Simulation summary

amorphous SiOCN with 11% H (modelled as Si40O40N18C10H14), reaction Si-N + NH3 → Si-NH2 + H-N of one molecule with one Si-N bond, at one 1.75 Å bond picked for a low transition state and for a low product, with the attacked Si bonded to 2 O and 2 N, and the leaving N to 3 Si at angles of 125° and 126° to the bond, in the product by r2SCAN+rVV10 (remark: the glass is a bond-switching model) → distance from the attacked Si to the leaving N 3.30 Å, distance from the attacked Si to the molecule's N 1.67 Å, distance from the molecule's N to the transferred H 3.15 Å, distance from the leaving N to the transferred H 1.01 Å
silicon-rich hydrogenated amorphous silicon nitride (SiN:H) with 13% H (modelled as Si52N56H16), reaction Si-N + H2 → Si-H + H-N of one molecule with one Si-N bond, at one 1.85 Å bond picked for a low transition state, with the attacked Si bonded to 4 N, and the leaving N to 3 Si at angles of 110° and 131° to the bond, with the molecule beside it, before it reacts by r2SCAN+rVV10 (remark: the glass is a bond-switching model) → distance from the attacked Si to the leaving N 1.85 Å, distance from the attacked Si to the molecule's attacking H 4.33 Å, distance from the molecule's attacking H to the transferred H 0.75 Å, distance from the leaving N to the transferred H 2.80 Å
a-SiN:H with 20 at.% H (Si44N62H26 model), reaction Si-N + H2O → Si-OH + H-N of one molecule with one Si-N bond, at one 1.79 Å bond picked for a low transition state and for a low product, with the attacked Si bonded to 1 H and 3 N, and the leaving N to 1 H and 2 Si at angles of 109° and 136° to the bond, in the product by r2SCAN+rVV10 (remark: the glass is a bond-switching model) → distance from the attacked Si to the leaving N 2.46 Å, distance from the attacked Si to the molecule's O 1.66 Å, distance from the molecule's O to the transferred H 2.34 Å, distance from the leaving N to the transferred H 1.02 Å